Crystal  Symmetry  Case  Theory  Distance from the B atom to its nearest neighbour, Te (charge +3) [Å]  Distance from the B atom to its nearest neighbour, Cd (charge +1) [Å]
zinc-blende CdTe  F-43m  interstitial B  hybrid DFT (HSE06)  2.18  2.14